| Compound | Functional | Remark | ETS − EIS, with the adsorbed reactant as initial state [eV] |
|---|---|---|---|
| SiHI₂_ads → SiI₂_ads + H_ads on silicon-terminated Mo₃Si(110) | optB88-vdW//rev-vdW-DF2 | the same calculation in rev-vdW-DF2 missed its lab check | 0.69 |